Ba1 S6 Sb1 Ta1 (space group P312, no. 149), Sb-121 Moessbauer spectrometry; r²SCAN+rVV10; isomer shift against InSb (Sb): 2.34 mm/s; quadrupole coupling (Sb): 0.70 mm/s; field gradient Vzz (Sb): -1.60 ×10²¹ V/m²; field gradient's asymmetry (Sb): 0.00
Al3 C3 Cr4 Y2 (space group C2/c, no. 15); DFT (r2SCAN); resistivity times mean free path along worst axis: 58.5 ×10⁻¹⁶ Ω m²
Ag1 Mg1 Zn2 (space group Pmmn, no. 59); DFT (r2SCAN); resistivity times mean free path along worst axis: 12.6 ×10⁻¹⁶ Ω m²
ZrCo2Zn (space group Fm-3m); DFT (r2SCAN); energy of formation: -0.23 eV per atom
Ir1 Mn3 (space group Cmcm, no. 63); DFT (r2SCAN); states at the Fermi level per eV per atom of its element (Mn 3d): 0.32; states at the Fermi level per eV per atom of its element (Ir 5d): 0.32
Mg2 Pd3 Sb2 (space group R3m, no. 160); DFT (r2SCAN); wavelength (dip in reflectance): 630 nm; reflectance (dip in reflectance): 25 %
Mg4GeS6 (space group Cc); DFT (r2SCAN); energy of formation: -1.29 eV per atom
Fe1 Rh5 Sc4 (space group P4/mmm, no. 123); DFT (r2SCAN); net moment: 0.00 μB per atom
Al2 Br2 S1 Se1 (space group Cm, no. 8); r²SCAN+rVV10; energy above hull: 17 meV/atom; cohesive energy: 3.88 eV/atom; density: 3.32 g/cm³
C11H11ClN2O3 (space group P-1, no. 2); r²SCAN with spin–orbit coupling; valence spin splitting: 0.00 meV; valence spin splitting coefficient α: 0.00 eV Å; conduction spin splitting: 0.00 meV; conduction spin splitting coefficient α: 0.00 eV Å
TlBeCrTe3 (space group P21/m); r²SCAN+rVV10; mean field temperature: 313 K; Curie Weiss temperature: 296 K; magnon bandwidth: 81 meV; fastest magnon speed: 4.1 km/s
ThOs2Si2 (space group I4/mmm); DFT (r2SCAN); wavelength (dip in reflectance): 720 nm; reflectance (dip in reflectance): 35 %